Calculated properties

## Ir<sub>2</sub>Mg<sub>3</sub>H<sub>12</sub> [Cm]
r2SCAN results
spin-orbit-corrected cohesive energy E<sub>coh</sub>: 3.10 eV per atom

## Ta<sub>2</sub>CaO<sub>6</sub> [P4<sub>2</sub>/mnm]
r2SCAN results
spin-orbit-corrected cohesive energy E<sub>coh</sub>: 7.01 eV per atom

## Hf3ZrN3 [I-43m]
r2SCAN results
spin-orbit-corrected cohesive energy E<sub>coh</sub>: 7.07 eV per atom

## OsKOF<sub>4</sub> [C2/m]
r2SCAN results
spin-orbit-corrected cohesive energy E<sub>coh</sub>: 4.38 eV per atom

## OsCl<sub>3</sub>F [Pmma]
r2SCAN+rVV10 results
spin-orbit-corrected cohesive energy E<sub>coh</sub>: 3.58 eV per atom

## IrZr<sub>2</sub>CaO<sub>8</sub> [Cmmm]
r2SCAN results
spin-orbit-corrected cohesive energy E<sub>coh</sub>: 6.14 eV per atom

## IrNaRb<sub>2</sub>O<sub>6</sub> [Fm-3m]
r2SCAN results
spin-orbit-corrected cohesive energy E<sub>coh</sub>: 3.73 eV per atom

## WRb<sub>2</sub>O<sub>2</sub>F<sub>4</sub> [C2/m]
r2SCAN results
spin-orbit-corrected cohesive energy E<sub>coh</sub>: 4.78 eV per atom

## LaWN3 [Pmc21]
r2SCAN results
spin-orbit-corrected cohesive energy E<sub>coh</sub>: 6.36 eV per atom

## Li<sub>2</sub>PtO<sub>6</sub>H<sub>6</sub> [P-3]
r2SCAN+rVV10 results
spin-orbit-corrected cohesive energy E<sub>coh</sub>: 3.94 eV per atom

## Li2CuHfO4 [I-4m2]
r2SCAN results
spin-orbit-corrected cohesive energy E<sub>coh</sub>: 5.44 eV per atom

## C<sub>10</sub>H<sub>12</sub>O<sub>2</sub>S<sub>4</sub>W [P-1]
r2SCAN+rVV10 results
spin-orbit-corrected cohesive energy E<sub>coh</sub>: 4.73 eV per atom